Computed values

DFT (r2SCAN) run on orthorhombic Y₄AuGe₈ (Pmm2) finished: R at λ = 450 nm = 52 %, R at λ = 550 nm = 56 %, R at λ = 633 nm = 58 %, R at λ = 650 nm = 58 %
DFT (r2SCAN) run on trigonal BaAl₂Si₂ (P3̄m1) finished: R at λ = 450 nm = 49 %, R at λ = 550 nm = 41 %, R at λ = 633 nm = 39 %, R at λ = 650 nm = 39 %
DFT (r2SCAN) run on Ta7Mo (Cmmm) finished: R at λ = 450 nm = 46 %, R at λ = 550 nm = 44 %, R at λ = 633 nm = 48 %, R at λ = 650 nm = 50 %
DFT (r2SCAN) run on tetragonal Mo₄SiB (P4/mcc) finished: R at λ = 450 nm = 54 %, R at λ = 550 nm = 58 %, R at λ = 633 nm = 59 %, R at λ = 650 nm = 60 %
r2SCAN+rVV10 run on bcc Sb finished: R at λ = 450 nm = 86 %, R at λ = 550 nm = 84 %, R at λ = 633 nm = 85 %, R at λ = 650 nm = 85 %
DFT (r2SCAN) run on Ta5Al4 (P63/mcm) finished: R at λ = 450 nm = 47 %, R at λ = 550 nm = 51 %, R at λ = 633 nm = 52 %, R at λ = 650 nm = 53 %
DFT (r2SCAN) run on tetragonal Ag₂InAl₂ (P4/mbm) finished: R at λ = 450 nm = 80 %, R at λ = 550 nm = 81 %, R at λ = 633 nm = 80 %, R at λ = 650 nm = 79 %
DFT (r2SCAN) run on tetragonal Fe₂CoZnN (P4/mmm) finished: R at λ = 450 nm = 44 %, R at λ = 550 nm = 47 %, R at λ = 633 nm = 48 %, R at λ = 650 nm = 47 %
r2SCAN+rVV10 run on rhombohedral PtRhTe₂ (R3m) finished: R at λ = 450 nm = 59 %, R at λ = 550 nm = 62 %, R at λ = 633 nm = 57 %, R at λ = 650 nm = 57 %
DFT (r2SCAN) run on tetragonal PdPtCu₂ (P4/mmm) finished: R at λ = 450 nm = 54 %, R at λ = 550 nm = 63 %, R at λ = 633 nm = 64 %, R at λ = 650 nm = 65 %
DFT (r2SCAN) run on Ba4AgTi3O12 (Im-3m) finished: R at λ = 450 nm = 15 %, R at λ = 550 nm = 10 %, R at λ = 633 nm = 8 %, R at λ = 650 nm = 9 %
DFT (r2SCAN) run on TiPt3 (Pmmn) finished: R at λ = 450 nm = 62 %, R at λ = 550 nm = 58 %, R at λ = 633 nm = 56 %, R at λ = 650 nm = 55 %
DFT (r2SCAN) run on Ca2Pd4GaSn3 (P-4m2) finished: R at λ = 450 nm = 50 %, R at λ = 550 nm = 71 %, R at λ = 633 nm = 75 %, R at λ = 650 nm = 75 %
DFT (r2SCAN) run on Sr5Cu4 (P63/mcm) finished: R at λ = 450 nm = 43 %, R at λ = 550 nm = 56 %, R at λ = 633 nm = 70 %, R at λ = 650 nm = 70 %
DFT (r2SCAN) run on tetragonal Y₂AgZn₇ (P4̄m2) finished: R at λ = 450 nm = 42 %, R at λ = 550 nm = 59 %, R at λ = 633 nm = 72 %, R at λ = 650 nm = 73 %
r2SCAN+rVV10 run on trigonal GeTe (P3m1) finished: R at λ = 450 nm = 43 %, R at λ = 550 nm = 38 %, R at λ = 633 nm = 37 %, R at λ = 650 nm = 37 %
DFT (r2SCAN) run on tetragonal Mg₂TaPd₉ (P4/mmm) finished: R at λ = 450 nm = 58 %, R at λ = 550 nm = 66 %, R at λ = 633 nm = 64 %, R at λ = 650 nm = 64 %
r2SCAN+rVV10 run on LuPo (Fm-3m) finished: R at λ = 450 nm = 17 %, R at λ = 550 nm = 45 %, R at λ = 633 nm = 52 %, R at λ = 650 nm = 52 %
DFT (r2SCAN) run on orthorhombic YMg₂Pd (Cmcm) finished: R at λ = 450 nm = 65 %, R at λ = 550 nm = 66 %, R at λ = 633 nm = 66 %, R at λ = 650 nm = 66 %
DFT (r2SCAN) run on Mg2Rh4AlSn (P4/mmm) finished: R at λ = 450 nm = 47 %, R at λ = 550 nm = 53 %, R at λ = 633 nm = 53 %, R at λ = 650 nm = 54 %
DFT (r2SCAN) run on tetragonal Ni₂CuAl (P4/mmm) finished: R at λ = 450 nm = 54 %, R at λ = 550 nm = 59 %, R at λ = 633 nm = 63 %, R at λ = 650 nm = 64 %
DFT (r2SCAN) run on LaPtCuIn5 (Imm2) finished: R at λ = 450 nm = 62 %, R at λ = 550 nm = 65 %, R at λ = 633 nm = 65 %, R at λ = 650 nm = 65 %
r2SCAN+rVV10 run on Ce3MnBi5 (P63/mcm) finished: R at λ = 450 nm = 48 %, R at λ = 550 nm = 52 %, R at λ = 633 nm = 53 %, R at λ = 650 nm = 53 %
r2SCAN+rVV10 run on In6SnBi2 (C2/m) finished: R at λ = 450 nm = 77 %, R at λ = 550 nm = 81 %, R at λ = 633 nm = 81 %, R at λ = 650 nm = 81 %
DFT (r2SCAN) run on tetragonal Mn₂RhPt (P4/mmm) finished: R at λ = 450 nm = 65 %, R at λ = 550 nm = 64 %, R at λ = 633 nm = 61 %, R at λ = 650 nm = 60 %
DFT (r2SCAN) run on tetragonal LaAg₂Al₄Si (P4/nmm) finished: R at λ = 450 nm = 54 %, R at λ = 550 nm = 54 %, R at λ = 633 nm = 52 %, R at λ = 650 nm = 53 %
r2SCAN+rVV10 run on 3R-Ta₂CS₂ finished: R at λ = 450 nm = 33 %, R at λ = 550 nm = 27 %, R at λ = 633 nm = 22 %, R at λ = 650 nm = 24 %
DFT (r2SCAN) run on Zr6C5 (C2/m) finished: R at λ = 450 nm = 44 %, R at λ = 550 nm = 44 %, R at λ = 633 nm = 43 %, R at λ = 650 nm = 43 %
r2SCAN+rVV10 run on tetragonal Ba₂CaPt₄Bi₃ (P4̄m2) finished: R at λ = 450 nm = 41 %, R at λ = 550 nm = 46 %, R at λ = 633 nm = 53 %, R at λ = 650 nm = 54 %
DFT (r2SCAN) run on orthorhombic LaSiF (Cmcm) finished: R at λ = 450 nm = 30 %, R at λ = 550 nm = 44 %, R at λ = 633 nm = 44 %, R at λ = 650 nm = 43 %
DFT (r2SCAN) run on cubic Sr₃Rh₄Sb₄ (I4̄3m) finished: R at λ = 450 nm = 43 %, R at λ = 550 nm = 45 %, R at λ = 633 nm = 42 %, R at λ = 650 nm = 43 %
DFT (r2SCAN) run on trigonal BaInGe (P3m1) finished: R at λ = 450 nm = 42 %, R at λ = 550 nm = 39 %, R at λ = 633 nm = 45 %, R at λ = 650 nm = 45 %